Ti2Ir3Zn [P4/mmm]
functional: r²SCAN
⟨V$_{Bader}$⟩(Ti): 8.6 Å^3
⟨V$_{Bader}$⟩(Ir): 19.8 Å^3
⟨V$_{Bader}$⟩(Zn): 10.3 Å^3

tetragonal Ni$_2$PdZn$_4$ [I4/mmm]
functional: r²SCAN
⟨V$_{Bader}$⟩(Ni): 13.3 Å^3
⟨V$_{Bader}$⟩(Pd): 17.2 Å^3
⟨V$_{Bader}$⟩(Zn): 13.1 Å^3

monoclinic LaPt$_2$Si$_2$ [P2$_1$/c]
functional: r²SCAN
⟨V$_{Bader}$⟩(La): 20.0 Å^3
⟨V$_{Bader}$⟩(Pt): 23.2 Å^3
⟨V$_{Bader}$⟩(Si): 12.7 Å^3

tetragonal CaCoP [P4/nmm]
functional: r2SCAN+rVV10
⟨V$_{Bader}$⟩(Ca): 17.1 Å^3
⟨V$_{Bader}$⟩(Co): 11.4 Å^3
⟨V$_{Bader}$⟩(P): 27.6 Å^3

tetragonal Ca$_2$Pd$_5$InGe$_2$ [P4/mbm]
functional: r²SCAN
⟨V$_{Bader}$⟩(Ca): 13.2 Å^3
⟨V$_{Bader}$⟩(Pd): 21.3 Å^3
⟨V$_{Bader}$⟩(In): 18.8 Å^3
⟨V$_{Bader}$⟩(Ge): 15.9 Å^3

monoclinic Sc$_2$Cr$_2$Ge$_2$C [C2/m]
functional: r²SCAN
⟨V$_{Bader}$⟩(Sc): 11.1 Å^3
⟨V$_{Bader}$⟩(Cr): 12.1 Å^3
⟨V$_{Bader}$⟩(Ge): 22.8 Å^3
⟨V$_{Bader}$⟩(C): 15.0 Å^3

monoclinic Y$_3$ZnAl$_3$ [C2/m]
functional: r²SCAN
⟨V$_{Bader}$⟩(Y): 18.3 Å^3
⟨V$_{Bader}$⟩(Zn): 25.5 Å^3
⟨V$_{Bader}$⟩(Al): 27.5 Å^3

monoclinic Ag$_2$CuPt$_2$O$_6$ [C2/m]
functional: r2SCAN+U
⟨V$_{Bader}$⟩(Ag): 24.0 Å^3
⟨V$_{Bader}$⟩(Cu): 9.1 Å^3
⟨V$_{Bader}$⟩(Pt): 12.8 Å^3
⟨V$_{Bader}$⟩(O): 11.9 Å^3

orthorhombic CaCu$_2$S$_2$ [Pnma]
functional: r²SCAN
⟨V$_{Bader}$⟩(Ca): 13.5 Å^3
⟨V$_{Bader}$⟩(Cu): 12.7 Å^3
⟨V$_{Bader}$⟩(S): 23.0 Å^3

orthorhombic LaPd [Cmcm]
functional: r²SCAN
⟨V$_{Bader}$⟩(La): 23.5 Å^3
⟨V$_{Bader}$⟩(Pd): 27.8 Å^3

PtGeAs [Pbca]
functional: r²SCAN
⟨V$_{Bader}$⟩(Pt): 19.9 Å^3
⟨V$_{Bader}$⟩(Ge): 15.2 Å^3
⟨V$_{Bader}$⟩(As): 18.9 Å^3

monoclinic Ba$_8$Cu$_2$Ag [C2/m]
functional: r²SCAN
⟨V$_{Bader}$⟩(Ba): 52.7 Å^3
⟨V$_{Bader}$⟩(Cu): 46.7 Å^3
⟨V$_{Bader}$⟩(Ag): 57.9 Å^3

Y2Pd2Al [Immm]
functional: r²SCAN
⟨V$_{Bader}$⟩(Y): 16.4 Å^3
⟨V$_{Bader}$⟩(Pd): 27.2 Å^3
⟨V$_{Bader}$⟩(Al): 17.3 Å^3

orthorhombic Ag$_2$Au$_2$Zn [Cmc2$_1$]
functional: r²SCAN
⟨V$_{Bader}$⟩(Ag): 16.6 Å^3
⟨V$_{Bader}$⟩(Au): 20.3 Å^3
⟨V$_{Bader}$⟩(Zn): 12.3 Å^3

monoclinic KMnInBr$_4$ [P2$_1$/m]
functional: r2SCAN+U+rVV10
⟨V$_{Bader}$⟩(K): 21.9 Å^3
⟨V$_{Bader}$⟩(Mn): 14.6 Å^3
⟨V$_{Bader}$⟩(In): 31.2 Å^3
⟨V$_{Bader}$⟩(Br): 40.8 Å^3

orthorhombic TiPt$_4$Al$_3$ [Pmma]
functional: r²SCAN
⟨V$_{Bader}$⟩(Ti): 9.0 Å^3
⟨V$_{Bader}$⟩(Pt): 22.9 Å^3
⟨V$_{Bader}$⟩(Al): 5.6 Å^3

NiVO4 [Imma]
functional: r2SCAN+U
⟨V$_{Bader}$⟩(Ni): 7.6 Å^3
⟨V$_{Bader}$⟩(V): 6.4 Å^3
⟨V$_{Bader}$⟩(O): 11.4 Å^3

orthorhombic TlCdScF$_6$ [Imma]
functional: r²SCAN
⟨V$_{Bader}$⟩(Tl): 37.1 Å^3
⟨V$_{Bader}$⟩(Cd): 14.5 Å^3
⟨V$_{Bader}$⟩(Sc): 8.0 Å^3
⟨V$_{Bader}$⟩(F): 16.5 Å^3

hexagonal Mn$_3$VS$_8$ [P6$_3$mc]
functional: r²SCAN
⟨V$_{Bader}$⟩(Mn): 9.1 Å^3
⟨V$_{Bader}$⟩(V): 9.1 Å^3
⟨V$_{Bader}$⟩(S): 22.6 Å^3

cubic Hf$_3$ZrCN$_3$ [Pm-3m]
functional: r²SCAN
⟨V$_{Bader}$⟩(Hf): 11.1 Å^3
⟨V$_{Bader}$⟩(Zr): 11.3 Å^3
⟨V$_{Bader}$⟩(C): 13.8 Å^3
⟨V$_{Bader}$⟩(N): 12.3 Å^3

orthorhombic Ta$_3$AlC [Cmcm]
functional: r²SCAN
⟨V$_{Bader}$⟩(Ta): 16.0 Å^3
⟨V$_{Bader}$⟩(Al): 14.8 Å^3
⟨V$_{Bader}$⟩(C): 11.2 Å^3

tetragonal LaNiRh$_2$B [P4/mmm]
functional: r²SCAN
⟨V$_{Bader}$⟩(La): 18.2 Å^3
⟨V$_{Bader}$⟩(Ni): 13.2 Å^3
⟨V$_{Bader}$⟩(Rh): 17.5 Å^3
⟨V$_{Bader}$⟩(B): 7.8 Å^3

monoclinic Nb$_2$Se$_3$ [P2$_1$/m]
functional: r²SCAN
⟨V$_{Bader}$⟩(Nb): 14.4 Å^3
⟨V$_{Bader}$⟩(Se): 24.8 Å^3

orthorhombic ScHf$_5$Co$_6$ [Cmmm]
functional: r²SCAN
⟨V$_{Bader}$⟩(Sc): 10.5 Å^3
⟨V$_{Bader}$⟩(Hf): 14.2 Å^3
⟨V$_{Bader}$⟩(Co): 18.1 Å^3

orthorhombic EuMgH$_4$ [Cmc2$_1$]
functional: r²SCAN
⟨V$_{Bader}$⟩(Eu): 19.9 Å^3
⟨V$_{Bader}$⟩(Mg): 5.7 Å^3
⟨V$_{Bader}$⟩(H): 11.1 Å^3

orthorhombic Sc$_{11}$Mg$_9$Rh$_4$ [Cmmm]
functional: r²SCAN
⟨V$_{Bader}$⟩(Sc): 15.3 Å^3
⟨V$_{Bader}$⟩(Mg): 19.7 Å^3
⟨V$_{Bader}$⟩(Rh): 36.6 Å^3

triclinic C$_{24}$H$_{24}$FeN$_6$O$_2$Se$_2$ [P-1]
functional: r2SCAN+rVV10
⟨V$_{Bader}$⟩(N): 15.8 Å^3
⟨V$_{Bader}$⟩(H): 6.1 Å^3
⟨V$_{Bader}$⟩(Fe): 9.6 Å^3
⟨V$_{Bader}$⟩(C): 10.4 Å^3
⟨V$_{Bader}$⟩(O): 14.5 Å^3
⟨V$_{Bader}$⟩(Se): 36.5 Å^3

tetragonal Zn2AsBr [I-42d, #122]
functional: r2SCAN+rVV10
⟨V$_{Bader}$⟩(Zn): 16.8 Å^3
⟨V$_{Bader}$⟩(As): 30.4 Å^3
⟨V$_{Bader}$⟩(Br): 33.8 Å^3

orthorhombic CoPt [Cmcm]
functional: r²SCAN
⟨V$_{Bader}$⟩(Co): 9.9 Å^3
⟨V$_{Bader}$⟩(Pt): 16.7 Å^3

tetragonal BaMgAu$_2$In [I-4m2]
functional: r²SCAN
⟨V$_{Bader}$⟩(Ba): 27.3 Å^3
⟨V$_{Bader}$⟩(Mg): 8.0 Å^3
⟨V$_{Bader}$⟩(Au): 33.9 Å^3
⟨V$_{Bader}$⟩(In): 25.3 Å^3

tetragonal MnFe$_2$Ir [P4/mmm]
functional: r²SCAN
⟨V$_{Bader}$⟩(Mn): 10.2 Å^3
⟨V$_{Bader}$⟩(Fe): 11.1 Å^3
⟨V$_{Bader}$⟩(Ir): 18.9 Å^3

rhombohedral Na$_8$OI$_3$Br$_3$ [R-3m]
functional: r2SCAN+rVV10
⟨V$_{Bader}$⟩(Na): 9.9 Å^3
⟨V$_{Bader}$⟩(O): 24.8 Å^3
⟨V$_{Bader}$⟩(I): 54.3 Å^3
⟨V$_{Bader}$⟩(Br): 45.2 Å^3